Computed values

Formula, Symmetry, System, Method, Remark, Result, experimental value
monoclinic Sc2InN3, #12, -, PBE, -, length of lattice vector a 16.75 Å; lattice parameter b 3.248 Å; c lattice constant 5.587 Å; cell angle beta (conventional cell) 108.9 °, -
orthorhombic Na3AgS2, #72, "v_S[0] defect, 24-site supercell", r2SCAN, -, max. displacement of host atoms 0.402 Å, -
orthorhombic Pt2Pd4GeSi2, #38, "(110) slab, 5.2 Å thick film", PBEsol, -, calculated VBM–CBM gap 0.00 eV, -
monoclinic ordered Ga0.25Al0.75As, #10, "Al_As[0] defect (next to 5 Al and 1 Ga), 32-site supercell", PBE, -, average outward breathing displacement of the defect's nearest neighbours 0.144 Å; max. displacement of host atoms 0.324 Å, -
HfGeO4, I41/a, "(001) surface, 7.9 Å film", PBE, -, mean nearest-neighbour (NN) spacing 1.849 Å; distance between the top and bottom atomic planes of the slab 7.093 Å; smallest interatomic separation 1.797 Å, -
tetragonal SrAu2O4, #88, "O_i[0] defect, 28-atom supercell, elemental reference states", optB88-vdW, doubtful: it includes the strain energy of another functional's geometry, formation enthalpy 1.56 eV, -
tetragonal Co3Pt2Cu3, #99, "Ir_Pt defect (next to 4 Co and 8 Cu), 25% Ir doping", r2SCAN, -, density of states N(E) averaged over approximately E_F ± 0.4 eV 0.648 states/eV per atom; spin polarization ratio near the Fermi energy -57.06 %; net spin magnetic moment per cell 13.75 Bohr magnetons; largest atomic spin magnetic moment 2.071 Bohr magnetons, -
rhombohedral ordered In0.5Ga0.5Se0.5Te0.5, #160, "2D slab, 1-layer-thick film", r²SCAN+rVV10, -, effective mass of electrons 0.17 m_e, -
Be2LaYO5, Cc, -, PBEsol, -, ΔH_f -3.20 eV per atom, -
CdI2-type hafnium disulphide, -, "2D slab, 1-layer-thick film", r²SCAN+D3(BJ), -, cleaving energy 0.33 J/m², -
tetragonal MgCuO2, #141, "(001) slab, 6.8 Å thick film", LDA, -, surface energy 0.61 J/m², -
w-boron nitride, -, "Ti_B defect, 1 in every 24 substituted", WC, doubtful, net spin magnetic moment per cell 1 Bohr magnetons, -
SiO2, I-4, "(110) surface, 12.5 Å film", MACE-MPA-0 (machine-learned potential), doubtful, surface energy 1.57 J/m², SiO2 (amorphous): mean surface energy = 0.27 J/m² (surface enthalpy)
triclinic ordered BiSbTe2.5Se0.5, #1, "v_Sb[0] defect (site 2 of 2), 30-site supercell", PBE+D4, -, calculated widest DOS gap near the Fermi level E_F 0.434 eV; calculated gap between the highest occupied and lowest unoccupied levels 0.000 eV, -
tetragonal RhCuAl2, #123, "(110) slab, 8.4 Å thick film", PBE, doubtful: it includes the strain energy of another functional's geometry, surface energy 1.31 J/m², -
tetragonal platinum monosulfide (PtS), #131, "(101) slab, 15.1 Å thick film", SevenNet-l3i5 (machine-learned potential), -, surface energy 0.65 J/m², -
monoclinic ordered MoS1.25Te0.75, #6, -, PBE+D3(BJ), -, average nearest-neighbor distance around Te (CN = 3) 2.699 Å, -
orthorhombic MoSeTe, #51, "2D slab, 1-layer-thick film", LDA, -, VBM depth below vacuum 5.23 eV, -
Li3GdAg4, Im-3m, -, PBEsol, -, magnetization M 0.91 μ_B/atom, -
NaCl-type tin monophosphide, -, "(001) slab, 5.6 Å thick film", revPBE, -, electron work function 4.46 eV, -
cubic BaSrGaVO6, #216, -, PBEsol, -, average ε_∞ 6.426, -
monoclinic ordered BiSbSe1.5Te1.5, #8, -, PET-OMat-S (machine-learned potential), -, wavenumber of the lowest-lying optical phonon at the Brillouin zone centre (negative if imaginary) 33.13 cm⁻¹, -
hexagonal Ag3In, #187, "Au_Ag defect (next to 9 Ag and 3 In), 16.7% Au doping", LAK, doubtful, density of states N(E) averaged over approximately E_F ± 0.4 eV 0.305 states/eV per atom, -
orthorhombic NbPS, #71, "(001) slab, 5.9 Å thick film", LDA, -, electron work function 5.24 eV, -
Ge6Te5S, -, sheet, PBE0@PBE, -, VBM depth below vacuum 4.86 eV, -
cobalt disilicide (CoSi2), -, "(110)-cut slab, around 8 Å in thickness", PBEsol, -, calculated VBM–CBM gap 0.00 eV, -
rhombohedral ordered Ga0.8Al0.2P0.4As0.6, #160, "(11-20) slab, 3.9 Å thick film", PBEsol, -, mean nearest-neighbour (NN) spacing 2.339 Å; distance between the top and bottom atomic planes of the slab 2.586 Å; smallest interatomic separation 2.285 Å, -
trigonal Sc2InAl3N6, #157, "(10-10) slab, 14.8 Å thick film", PBE, doubtful: it includes the strain energy of another functional's geometry, surface energy 1.28 J/m², -
Hf4CN, Cmmm, "(010) surface, 3.8 Å film", PBEsol, -, density of states N(E) averaged over approximately E_F ± 0.2 eV 0.918 states/eV per atom, -
tetragonal stannous oxide, -, "2D slab, 4-layer slab", r²SCAN+rVV10, -, calculated E_g (direct) 2.025 eV, bulk SnO (P4/nmm): smallest direct gap = 2.27 eV
hexagonal WPb2, #180, "(0001) slab, 10.1 Å thick film", PBEsol, -, density of states N(E) averaged over approximately E_F ± 0.2 eV 0.850 states/eV per atom, -
GeSi3, P2/m, "(001) surface, 13.5 Å film, hydrogen-capped", PBE, -, nucleus-to-nucleus film thickness excluding hydrogen atoms 11.22 Å; shortest distance between non-H atoms 2.354 Å, -